DFT results

1. C-doped Σ3 (112)[11̄0] symmetric tilt grain boundary in bcc Mo, one impurity atom per 0.73 nm²: PBEsol (remark: the same calculation in r2SCAN missed its lab check) segregation energy from an interstitial site in bulk Mo (negative if bound) (most stable site) -1.33 eV